Calculated properties

Within r2SCAN+rVV10, a shorted capacitor of polar (Pca21) Hf0.5Zr0.5O2 (001) between Mo(110) electrodes (8 cation planes thick, ordered alloy, bcc Mo strained to fit the film, abrupt single-domain model, polarization counted from cubic fluorite, with Y in place of all the outermost cations and 1/2 O removed for each outermost cation at its top interface, polarized away from the top interface, at the interface that the polarization points toward) (remark: not checked against measurements; the film reconstructed here) is found to have a number of contacts from film Zr to electrode Mo, normalized by interface area of 13.9 per nm², a shortest Zr(film)–Mo(electrode) distance of 2.83 Å and an average Zr–Mo contact length (Zr in the film, Mo in the electrode) of 3.23 Å. Within LDA, wurtzite GaN with Ca on 4.17% of the cation sites and Si on 4.17% of the cation sites (stress-free, one quasi-random Ga44Ca2Si2N48 cell, single domain) (remark: the same calculation in r2SCAN+rVV10 missed its lab check) is found to have a piezo coefficient d33 of 3.1 pm/V, a piezo coefficient d31 of -1.6 pm/V, a piezo coefficient d15 of -3.8 pm/V and a d33,f with in-plane substrate clamping, along c of 2.21 pm/V. Within CCSD(T)//ωB97X-D3(BJ), the gas-phase dissociative ionization e⁻ + AlMe(nPr) → Al(nPr) + CH3⁺ + 2 e⁻ (remark: not checked against measurements) is found to have a thermodynamic threshold (T = 0 K) of 11.67 eV. interstitial H near the interface of amorphous HfO2 on amorphous InGaZnO4 (1.8 Å into the amorphous HfO2 from interface 1, bonded to 1 O at charge +1, bonded to 1 In + 1 Zn at charge -1, Fermi level at the VBM of amorphous InGaZnO4, against H2 molecules) was studied in HSE (remark: one site in one model; its depth differs with its charge; not checked against measurements), where its E_form(q = -1) equals 4.37 eV. a pair of neutral S and Lu atoms in vacuum (lowest electronic state found, head-on collision, vs. center-of-mass energy) was studied in scalar-relativistic LDA (remark: not checked against measurements), where its closest-approach distance at 1 eV equals 1.666 Å, its closest-approach distance at 3 eV equals 1.618 Å, its closest-approach distance at 10 eV equals 1.493 Å, its closest-approach distance at 30 eV equals 1.295 Å, its closest-approach distance at 100 eV equals 1.035 Å and its closest-approach distance at 300 eV equals 0.804 Å. Within HSE06 ΔSCF on r2SCAN geometries, the Zn_Ga defect in hexagonal GaN (charge -1, atom: Ga with 4 N at 1.91 to 1.96 Å, 3.2 Å from the defect) (remark: such values missed their lab check, which had only other elements) is found to have a Ga 2p core-level shift relative to the perfect crystal of -0.50 eV. Within transition-state theory on ωB97M-V//PBE0-D3(BJ), the gas-phase reaction TiCl3(NEt2) → TiCl3(NHEt) + C2H4 (remark: not checked against measurements) is found to have a log10[k∞(200 °C)/s⁻¹] of -19.1, a log10[k∞(300 °C)/s⁻¹] of -13.3 and a log10[k∞(400 °C)/s⁻¹] of -9.2. Within HSE, Zn migration by the interstitial mechanism in BN (F-43m) (path: the lowest for long-range travel, charge +2) (remark: not checked against measurements) is found to have an E_mig of 1.70 eV. CuBe (Pm-3m) was studied in r²SCAN (remark: not checked against measurements), where its total EPC strength λ equals 0.326, its λtr equals 0.366 and its logarithmic average phonon frequency ω_log equals 29.2 meV. A C atom (in C3H9Si; bonded to 3 H and Si; one of 3 alike) of the adsorbed product of the step N-H* + SiMe3Cl → N-SiMe3* + HCl on NH2- and NH-covered beta-phase Si3N4(0001) (6.0 and 6.0 per nm², respectively) (adsorbate coverage of 0.67 per nm²) was studied in HSE06 ΔSCF on r2SCAN+rVV10 geometries (remark: not checked against measurements; the product may have lower forms), where its C 1s core-electron binding energy shift (ΔCEBE) from the C site with 3 H and one Si as bonded neighbours in an isolated SiMe3Cl molecule equals -1.71 eV. Within a mean-field microkinetic model on rev-vdW-DF2 (worse than guessing on published processes), thermal ALD of RuAl on Al-terminated RuAl(100) from Ru(chd)(CO)3, then Al(N(CH3)2)3, then H2 (doses: 10 Pa for 2 s then 100 Pa for 10 s then 100 Pa for 10 s, with 5 s purges, chd: 1,3-cyclohexadiene) (remark: this model missed its lab check; growth from the precursor alone may be false; the model has no sink for the precursor's carbon, so any that stays limits growth; no growth of RuAl, with solid AlN favoured; that may be false, as this functional puts deposition too far uphill; the co-reactant alone keeps depositing its own metal) is found to have a net Al loading per cycle at T = 300 °C of 0.29 atoms/nm² and a net Ru loading per cycle at T = 300 °C of 0.00 atoms/nm². The ligand transfer F* + TiCl4 → Cl* + TiFCl3, which hands Cl to a top Ti atom (originally bonded to 4 O and 2 F) on fluorinated anatase TiO2(101) surface bearing 10.3 F per nm² (A = 1.16 nm² per surface cell) was studied in HSE06-D3(BJ)//r2SCAN+rVV10 (remark: r2SCAN+rVV10 missed its lab check on barriers; a lower path may exist), where its barrier height measured from the adsorbed state equals 0.82 eV, its apparent activation barrier relative to the separated reactants equals 0.27 eV, its reverse barrier from the adsorbed products equals 0.84 eV and its highest overall barrier between any state and a later state, with the desorption step counted equals 0.82 eV. Within r2SCAN+rVV10, polar orthorhombic (Pca21) Hf0.5Zr0.5O2 with Ga on 12.5% of the cation sites and compensating vacancies on 3.12% of the O sites ((001) film with εxx = εyy = 0% in the film plane, one quasirandom Hf14Zr14Ga4O62 supercell, monodomain, index 1 for the long axis, index 3 for the polarization direction relative to fluorite) (remark: not checked against measurements) is found to have a d33,f (clamped film, out-of-plane) of -3.39 pm/V. Within RPBE on rescaled rev-vdW-DF2 geometries, hydrogen diffusion from below toward the Cu(111) surface (8 H adatoms per cell (15.8 nm⁻²), the most weakly bound one resurfacing from its preferred site at most 2.15 Å deep to its preferred surface site while the rest remain adsorbed) (remark: not checked against measurements; metastable, as a structure with another adatom moved lies lower) is found to have an energy barrier for the entire pathway, neglecting zero-point vibrational energy of 0.08 eV. Within ωB97M-V//ωB97X-D3(BJ), gaseous SnCl2(SMe2) (name: dichloro(dimethyl sulfide)tin) (remark: not checked against measurements) is found to have a vertical ionization energy of 8.89 eV, an adiabatic ionisation energy of 8.48 eV, an adiabatic electron affinity for forming the anion as weakly bound fragments of 1.10 eV and a vertical detachment energy of the anion (weakly bound fragments) of 2.02 eV. polar orthorhombic Hf0.5Zr0.5O2 (space group 29) with a cation-site Si fraction of 9.38% (0 GPa, Zr15Hf14Si3O64 quasirandom supercell, single configuration) was studied in r2SCAN+rVV10, where its V per cation equals 33.23 Å^3 and its average anion off-centering along the polar direction, relative to the fluorite sites equals 0.195 Å. benzene adsorbed on bare Co(0001) (molecularly adsorbed at 1.19 per nm²) was studied in vdW-DF2 (remark: the same calculation in r2SCAN+rVV10 missed its lab check), where its Ead (negative values indicate attraction to the surface) equals -0.46 eV. An O atom (bonded to 1 In and 2 Ga; to 2 In and 2 Ga without the defect; 3.09 Å from the defect) at interstitial H (charge +1; as a hydroxyl; nearest metals Ga at 2.5 Å, Ga at 2.6 Å, Ga at 2.6 Å, In at 2.8 Å and In at 2.9 Å) in non-crystalline In-Ga oxide of metal composition In:Ga = 2:1 was studied in r²SCAN (remark: such values missed their lab check; a learned potential made the glass; the sign means little, as η is near 1), where its ¹⁷O quadrupole coupling constant (C_Q) equals 3.39 MHz and its electric-field-gradient (EFG) asymmetry η equals 0.92. Within transition-state theory on rev-vdW-DF2//r2SCAN+rVV10, tricarbonyl(trimethylenemethane)ruthenium adsorbed on a full inhibitor layer of 3-hexyne (bound by hexyne + H* → C6H11*; 2.8 per nm²), less one molecule per cell, on Cu2O(100) with a bridging OH density of 5.6 nm⁻², as a model of the native oxide on Cu (1.43 nm² periodic slab, gas held at 10 Pa) (remark: not checked against measurements; with estimated vibrations) is found to have a lg θeq for molecular adsorption at 250 °C, with no reactions considered of -8.1. the Mg_Ti defect 4.0 Å beneath the Al-terminated (110) surface of Al3Ti was studied in rev-vdW-DF2 (remark: this method missed its lab check on pure metals), where its substitution energy E_sub (Mg on the Ti site, elemental solid reference states) equals 1.49 eV. Slip by 1/3[2-1-10] on (0001) in SiC (P63mc) (4H polytype, in the shuffle set, under 3% tensile strain along the plane's normal, counting the work against that constant stress) was studied in LDA on r2SCAN geometries (remark: not checked against measurements), where its unstable SFE with both in-plane and out-of-plane relaxation equals 3610 mJ/m². an isolated pair of neutral In and W atoms (lowest electronic state found, relative to the separate atoms) was studied in scalar-relativistic PBE0 (remark: not checked against measurements), where its interaction energy at a separation of 0.9 Å equals 434.8 eV and its interaction energy at a separation of 1 Å equals 272.8 eV. gaseous IrClBr2 (name: dibromochloroiridium) was studied in ωB97X-D3(BJ), where its d(Ir–Cl) equals 2.184 Å, its iridium–bromine distance (centre to ligand) equals 2.310 Å, its Br–Ir–Br valence angle equals 103 deg, its smallest angle subtended at iridium by its bromine and chlorine neighbours equals 103 deg and its largest Br–Ir–Cl bond angle equals 154 deg. (O2)_S defect in isolated 1L 1T-HfS2 was studied in HSE (remark: a carrier spreads over the cell; such sites, shapes and spins missed their lab check), where its net spin magnetic moment (q = -1) equals 1 μ_B. the first intermediate in the aqueous cleavage of the Si-N bond of Si(OH)2-NH in the ring Si(OH)2NH(SiH2NH)3 (a cluster model of silicon nitride) by OH⁻ (3 further explicit waters, etchant at 1 mol/L, associative path; at this point: adduct) was studied in ωB97M-V/SMD//B3LYP-D4, where its Wiberg bond index of the Si–N bond to the leaving group equals 0.73, its IAO net charge q(Si) of the central atom equals 1.76 e and its q_IAO(leaving N) equals -1.18 e. Within ωB97M-V//ωB97X-D3(BJ), electron-induced ion-pair dissociation of gaseous Si2H6 into SiH3⁺ and SiH3⁻ (remark: not checked against measurements) is found to have a thermodynamic threshold (T = 0 K) of 9.81 eV. A surface O atom (bonded to H and Si, and to Al of the adsorbate; donating an H bond to O; 0.1 Å above the adsorbate-free surface's top heavy atom) beside intact adsorbed AlCl3 on α-quartz SiO2(0001) with 9.7 geminal silanols per nm² (coverage 0.70 per nm²) was studied in r2SCAN ΔSCF on r2SCAN+rVV10 geometries (remark: its lab check passed, but had no case like this), where its O 1s BE (vs. E_vac of the adsorbate-free surface, one-point calibration to experiment) equals 539.53 eV, its O 1s core-level shift with respect to the substrate line equals 1.52 eV, its ΔBE_initial(O 1s) vs. substrate peak equals 1.35 eV and its final-state term of ΔEB(O 1s) relative to the substrate peak equals 0.17 eV. Within r²SCAN, an O atom (bonded to 2 Ga and 1 Zn; 3.32 Å from the defect) at interstitial H (charge +1; as a hydroxyl; nearest metals Ga at 2.5 Å, Zn at 2.5 Å, In at 3.0 Å, Ga at 3.4 Å and In at 3.4 Å) in amorphous mixed oxide of indium, gallium and zinc in the atomic proportions 1:4:1 (remark: not checked against measurements; a learned potential made the glass; without the cell's charged background, about 0.2 eV higher per unit of positive charge; with the core hole its sign may differ) is found to have a ΔEB(O 1s, initial state) with respect to the pristine-film O average of 0.54 eV and an initial-state contribution to the O 1s binding energy shift, referenced to the same atom with no defect present of -0.21 eV. A Zn atom (neighbours O at 1.92, 1.93 and 1.94 Å; nearest metal Zn at 2.89 Å; 2.0 Å from the defect) at an O vacancy (charge +1; the missing O was bonded to 2 In and 2 Zn; nearest metals Zn at 2.0 Å, Zn at 2.0 Å, In at 2.5 Å, In at 2.7 Å and Zn at 2.8 Å) in amorphous In-Ga-Zn oxide (In:Ga:Zn = 5:1:3) was studied in r²SCAN (remark: a learned potential made the glass; it may ionize in a larger cell; this form is never the stable one in HSE06), where its spin-up minus spin-down s-electron count in the atomic PAW sphere equals 0.019 electrons, its p-orbital spin population in the atom's PAW sphere equals 0.025 electrons and its l = 2 spin population in the atom's PAW augmentation sphere equals 0.015 electrons. An isolated 0.59 nm thick (101) slab of MoSi2 (I4/mmm) (6-atomic-layer slab, Si-terminated on both sides, unrelaxed spacing of 0.99 Å to the subsurface Mo layer, ordered H adlayer of 7.4 atoms/nm² on the top surface) was studied in PBEsol on rescaled r2SCAN geometries (remark: this method missed its lab check on elements' work functions), where its (Φ_top + Φ_bottom)/2 equals 4.72 eV. the polar o-phase of ZrO2 (Pca2₁) (stress-free, uniform polarization reversal through the tetragonal structure) was studied in r²SCAN (remark: the same calculation in r2SCAN+rVV10 missed its lab check; real films switch at far lower fields), where its theoretical intrinsic coercivity from the steepest slope of the polarization-reversal path, forward equals 10.5 MV/cm and its ideal coercive field from the steepest point of the switching energy profile, backward equals 10.4 MV/cm. Within r2SCAN + Landauer transport, the Σ19 (331)[1-10] symmetric tilt grain boundary in rock-salt TiN (remark: this method missed its lab check on pure metals' clean boundaries; may not be converged) is found to have a specific resistance for spin-up electrons of 1.73 fΩ m² and a spin-down areal resistance of 1.90 fΩ m².